Calculated properties

| Crystal | Symmetry | Functional | Remark | Result |
|---|---|---|---|---|
| Y2Ir2In | Immm, orthorhombic | r²SCAN | - | DOS(E_F) (with SOC) 0.69 per eV per atom |
| Hf3Fe2Zn | P4/mmm, tetragonal | r²SCAN | - | DOS(E_F) (with SOC) 0.50 per eV per atom; cohesive energy E_c including the spin-orbit interaction 4.98 eV/atom |
| La8As3TeSe4 | R-3m, rhombohedral | r2SCAN+rVV10 | - | DOS(E_F) (with SOC) 0.37 per eV per atom |
| FrUSe2 | P63/mmc, hexagonal | r2SCAN+rVV10 | - | DOS(E_F) (with SOC) 0.13 per eV per atom |
| Cu2InSn2 | C2/c | r²SCAN | - | DOS(E_F) (with SOC) 0.30 per eV per atom |
| GaSb | R-3m | r2SCAN+rVV10 | - | DOS(E_F) (with SOC) 0.002 per eV per atom |
| Hf3Zr4TaN8 | R-3m | r²SCAN | - | DOS(E_F) (with SOC) 0.33 per eV per atom; cohesive energy E_c including the spin-orbit interaction 7.19 eV/atom |
| Hf4InAlC2 | P-3m1, trigonal | r²SCAN | - | DOS(E_F) (with SOC) 0.26 per eV per atom |
| Mn2Au | I4/mmm, tetragonal | r²SCAN | - | DOS(E_F) (with SOC) 0.25 per eV per atom |
| Sc4AuC2As | P-6m2, hexagonal | r²SCAN | - | DOS(E_F) (with SOC) 0.49 per eV per atom |
| Ba2CaAg3Sb4 | P-4m2, tetragonal | r2SCAN+rVV10 | - | DOS(E_F) (with SOC) 0.12 per eV per atom |
| TaV5Mo2 | I4/mmm | r²SCAN | - | DOS(E_F) (with SOC) 1.05 per eV per atom |
| BaPt2SnAs | P21/m | r²SCAN | - | DOS(E_F) (with SOC) 0.37 per eV per atom |
| Fe3RhIr6 | P21/m, monoclinic | r²SCAN | - | DOS(E_F) (with SOC) 0.75 per eV per atom; cohesive energy E_c including the spin-orbit interaction 5.84 eV/atom |
| La6Sb3AsSe2 | C2/m, monoclinic | r2SCAN+rVV10 | - | DOS(E_F) (with SOC) 0.35 per eV per atom |
| La4IrTe2Se | P2/m, monoclinic | r2SCAN+rVV10 | - | DOS(E_F) (with SOC) 0.66 per eV per atom |
| La2NiRhBi4 | P-4m2, tetragonal | r2SCAN+rVV10 | - | DOS(E_F) (with SOC) 0.72 per eV per atom |
| Sc2Hf2C3 | C2/m, monoclinic | r²SCAN | - | DOS(E_F) (with SOC) 0.44 per eV per atom; cohesive energy E_c including the spin-orbit interaction 6.96 eV/atom |
| CuAuIn2Se4 | I-42m, tetragonal | r2SCAN+rVV10 | - | DOS(E_F) (with SOC) 0.00 per eV per atom |
| Cu2AuAlSe4 | I-42m, tetragonal | r²SCAN | - | DOS(E_F) (with SOC) 0.75 per eV per atom |
| Hf2Ti5In5 | C2/m | r²SCAN | - | DOS(E_F) (with SOC) 0.50 per eV per atom |
| TaZn8 | I4/mmm, tetragonal | r²SCAN | - | DOS(E_F) (with SOC) 0.40 per eV per atom; cohesive energy E_c including the spin-orbit interaction 2.11 eV/atom |
| RaSm2Mn2O7 | I4/mmm | r2SCAN+U | 4f levels left out | DOS(E_F) (with SOC) 0.08 per eV per atom |
| W6Fe6C | Fd-3m, cubic | r²SCAN | - | DOS(E_F) (with SOC) 0.58 per eV per atom; cohesive energy E_c including the spin-orbit interaction 6.16 eV/atom |